First-principles data

| Crystal | Space group | Case | Theory | Remark | Result | experiment |
|---|---|---|---|---|---|---|
| NbSiC2 | Pm | Ta(Nb) (site 1 of 5), 20% Ta doping | DFT (PBEsol) | - | density of states within about 0.4 eV of the Fermi level 0.315 states/eV per atom | - |
| TaVO5 | Pnma | Sn substituting for Ta, 1 in 4 | SCAN | doubtful | net spin moment of the cell 1 μB | - |
| CuPt-ordered Ga2PAs(11-20) surface | R3m | film thickness 7.8 Å | DFT (PBEsol) | - | electron affinity 4.14 eV | - |
| VMo3N4 | P-3m1 | B(i) (q = 0), 32-atom supercell, referenced to the pure elements | vdW-DF-cx | doubtful: it includes the strain energy of another functional's geometry | defect formation energy 4.03 eV | - |
| α-PbO2-type germanium(IV) oxide(1 0 0) surface | - | film thickness 8.6 Å | HSE06@PBE | - | electron affinity 6.16 eV | - |
| Mg3Zn2O5 | R-3m | neutral Zn-on-Mg antisite (site 1 of 2), 40-atom cell, from the pure elements | MACE-MPA-0 (machine-learned potential) | - | defect formation energy 2.80 eV | - |
| GaAl4N5 | R3m | In(Ga), 1-in-4 replacement | DFT (PBE) | doubtful: it includes the strain energy of another functional's geometry | substitution energy 1.99 eV | - |
| BaSrHf2O6 | Cmmm | - | DFT (PBE) | - | mean electron mass 0.50 m_e | - |
| HfTiSnSiO8 | I-4m2 | - | SevenNet-0+D3(BJ) (machine-learned potential) | - | energy of formation -2.66 eV/atom | - |
| fcc indium metal(1 1 0) surface | - | film thickness 11.8 Å | BLYP | - | surface energy 0.19 J/m2 | In (I4/mmm): mean surface energy 0.63 J/m² (generally measured just below melting point) |
| Sn2SSe3 | Cm | 2D form, 2-layer stack | TPSS | doubtful | electron affinity 5.15 eV | - |
| rock-salt strontium monotelluride(1 1 0) surface | Fm-3m | film thickness 11.7 Å | DFT (PBE) | - | ionization energy 4.01 eV | - |